Calculated properties

## In₂SSe (P3m1, trigonal), freestanding sheet, 1-layer
PBE+D3(BJ) results
energy of cleavage: 0.30 J/m²

## Hg₅SSe₂Te₂ (R3m, rhombohedral)
PBE results
average volume per atom: 32.4 A^3/atom

## Ge₂Si₃Sn(11-20) surface (P3m1, trigonal), 8.1-Å-thick slab passivated with hydrogen
MACE-MPA-0 (machine-learned potential) results
surface formation energy with respect to the bulk and H₂ molecules: 0.122 J/m²

## TaNb2V3N6 (P31m)
vdW-DF-cx results
near-Fermi-level density of states (DOS, window half-width ≈ 0.4 eV): 0.561 states/eV per atom

## BiGeSbTe₄ (R3m, rhombohedral), freestanding sheet, 1-layer
rev-vdW-DF2 results
remark: doubtful
ionization potential (IP): 5.37 eV

## Ba₂TiNbO₆ (barium titanium niobium oxide) (P4/mmm, tetragonal), chlorine on the oxygen site (ClO) (next to 1 Nb and 1 Ti), Cl doping level: 16.7%
PBE results
near-Fermi-level density of states (DOS, window half-width ≈ 0.4 eV): 0.340 states/eV per atom

## m-GaTe, freestanding sheet, 1-layer
PBE+D3(BJ) results
energy of cleavage: 0.34 J/m²

## Mo-Ru compound MoRu (Pm-3m, cubic)
PBEsol results
calculated band gap: 0.00 eV
observed: Mo0.5Ru0.5 (alloy): band gap 0 eV (a metal, no gap)

## In8Se5S3 (Cm), sheet, 1 layer
PBE+D3(BJ) results
m_e*: 0.21 m_0

## TiRuGe (titanium ruthenium germanide) (P4/nmm, tetragonal), (001)-oriented surface, 12.1 Å thick film
MACE-MPA-0 (machine-learned potential) results
surface energy per unit area: 1.18 J/m²

## Al₄Ga₂InO₁₂Sc (P1, triclinic)
MACE-MPA-0 (machine-learned potential) results
formation energy from the elements: -2.73 eV per atom

## AlN (aluminum nitride), (001) surface slab, ~8 Å thick
r2SCAN results
ionization potential (IP): 4.96 eV

## Hf₃SnO₈ (hafnium tin oxide) (P-43m, cubic), neutral oxygen self-interstitial (Oᵢ), supercell of 24 atoms
PBE results
calculated maximum gap around the Fermi energy: 3.128 eV
calculated gap between the highest occupied and lowest unoccupied levels: 3.128 eV

## wurtzite CdSe (P6₃mc, hexagonal)
BLYP+D3(BJ) results
calculated minimum direct energy gap: 0.699 eV
observed: band gap 1.74 eV (hexagonal)

## CdTiBr₆ (cadmium titanium bromide), freestanding sheet
AM05 results
E_vac − E_CBM: 5.46 eV

## HgP4 (P21/c), neutral Hg vacancy, 40-atom cell, P-rich
r2SCAN+D3(BJ)-ATM results
remark: doubtful: it includes the strain energy of another functional's geometry
formation enthalpy: 1.76 eV

## BrCrS (Pmmn, orthorhombic), freestanding sheet, 2L
HSE03 results
E_vac − E_CBM: 5.19 eV

## wurtzite MgS(10-10) surface (P6₃mc, hexagonal), 7.0 Å thick film
WC results
remark: doubtful: it includes the strain energy of another functional's geometry
surface energy per unit area: 0.63 J/m²

## GaInSSe (R3m, rhombohedral), freestanding sheet, 3L
PBE+D3(BJ) results
energy of cleavage: 0.33 J/m²

## Na4Fe2ZnCdAs4 (I-42m)
PBE results
remark: not the ground state; doubtful: it includes the strain energy of another functional's geometry
Na₂FeZnAs₂–Na₂FeCdAs₂ mixing energy (P-4m2 endmembers as reference): 1.215 meV/atom

## HfZr₃O₈ (hafnium zirconium oxide) (I-42m, tetragonal), neutral vacancy on the zirconium sublattice (VZr) (site 2 of 2), 24-atom cell, chemical potentials of the pure elements
PET-OMat-S (machine-learned potential) results
formation enthalpy: 16.02 eV

## AlBGa₂N₄ (Pm, monoclinic), neutral antisite aluminum on the gallium sublattice (AlGa) (site 2 of 2), 32-atom cell, chemical potentials of the pure elements
SevenNet-l3i5 (machine-learned potential) results
formation enthalpy: -1.90 eV

## AlIn₄N₂Sb₃(11-20) surface (R3m, rhombohedral), 8.3 Å thick film
r2SCAN+D3(BJ)-ATM results
E_vac − E_CBM: 4.50 eV

## Na5LiCl4Br2 (C2)
WC results
remark: doubtful: it includes the strain energy of another functional's geometry
Li₃Cl₂Br–Na₃Cl₂Br mixing energy (Immm endmembers as reference): 10.64 meV/atom